Calculated properties

amorphous HfO2 with 6.7 OH per nm², carrying the product of Mo(cht)(CO)3 → Mo(cht)(CO)2* + CO, reaction Mo(cht)(CO)2* + H2 → MoH(cht)(CO)2* + H* (with that H on an atom that held the fragment, with further changes of bonds), 1.19 nm² cell; r²SCAN+rVV10 (remark: not checked against measurements; one patch of a glass that a learned potential made; other bonds change too; the precursor's own reaction is doubtful; the reference surface relaxed to a lower form; the surface rearranged as it relaxed); reaction energy from the separated reactants to the adsorbed products 0.46 eV
amorphous Al2O3 with 7.2 OH per nm², reaction O-[C6H12BO2]* + MoO2Cl2 → O-MoOCl2(O[C6H12BO2])* at a full inhibitor layer of pinacolborane (bound by HBpin + H* → BC6H12O2* + H2; 2.7 per nm²), less one molecule per cell,, 1.11 nm² cell; ωB97M-V//r²SCAN+rVV10 (remark: not checked against measurements; one patch of a glass that a learned potential made; the slab has a lower form); transition-state energy relative to the separated reactants 0.73 eV; activation energy E_a referenced to the adsorbed state 2.31 eV; reaction energy from the separated reactants to the adsorbed products -0.30 eV
bare Rh(111), inhibitor layer of aniline (bound by aniline → C6H6N* + ½ H2), 0.99 nm² cell; optB88-vdW//r²SCAN+rVV10 (remark: r2SCAN+rVV10 missed its lab check on layers' densities and losses; its electronic state is in doubt); ΔE per molecule added, θ = 0 → 1 nm⁻² -1.89 eV
clean Ru(0001), reaction [C2H3O2]* + Ru(acac)2(CO)2 → [C2H3O2]Ru(acac)2(CO)* + CO (Ru(acac)2(CO)2 = bis(acetylacetonato)dicarbonylruthenium) at a full inhibitor layer of acetic acid (bound by AcOH → C2H3O2* + ½ H2; 7.6 per nm²), less one molecule per cell,, 1.57 nm² supercell; optB88-vdW//r²SCAN+rVV10 (remark: not checked against measurements); reaction energy from the separated reactants to the adsorbed products 0.82 eV
clean TiN(100), Mo(CO)6 adsorbed on a full inhibitor layer of pyridine (bound by pyridine → C5H4N* + ½ H2; 4.5 per nm²), 1.78 nm² supercell; transition-state theory on optB88-vdW//r²SCAN+rVV10 (remark: not checked against measurements; its electronic state is in doubt; with estimated vibrations); lg(k_des/s⁻¹), molecular desorption, T = 150 °C 10.7; lg(k_des/s⁻¹), molecular desorption, T = 250 °C 11.8; lg(k_des/s⁻¹), molecular desorption, T = 350 °C 12.5
amorphous SiO2 surface with an OH density of 4.1 nm⁻², reaction Co(CO)3(NO) → Co(CO)2(NO)* + CO at a full inhibitor layer of (dimethylamino)trimethylsilane (bound by SiMe3(NMe2) + H* → SiC3H9* + C2H7N; 2.8 per nm²), 1.45 nm² supercell; ωB97M-V//r²SCAN+rVV10 (remark: not checked against measurements; its electronic state is in doubt; one patch of a glass that a learned potential made; the slab has a lower form); transition-state energy relative to the separated reactants 0.64 eV; activation energy E_a referenced to the adsorbed state 1.17 eV; shift of the transition-state energy by the inhibitor, inhibited less uninhibited surface, each at its best site 0.24 eV; reaction energy from the separated reactants to the adsorbed products 0.60 eV; reaction energy from the separated reactants to the separated products 0.74 eV
clean Cu(111), bis(acetylacetonato)dicarbonylruthenium adsorbed, 1.48 nm² supercell; RPBE//r²SCAN+rVV10 (remark: not checked against measurements; the adsorbed molecule has a nearly broken bond); molecular ΔE_ads (negative for binding) 1.59 eV
clean NiAl(110), reaction Ru(EtCp)2 → C14H17Ru* + H* (by C-H scission; Ru(EtCp)2 = bis(ethylcyclopentadienyl)ruthenium) at a full inhibitor layer of butanethiol (bound by BuSH → C4H9S* + ½ H2; 6.5 per nm²), less one molecule per cell,, 0.92 nm² supercell; optB88-vdW//r²SCAN+rVV10 (remark: not checked against measurements; the reference layer relaxed to a lower form); reaction energy from the separated reactants to the adsorbed products 1.92 eV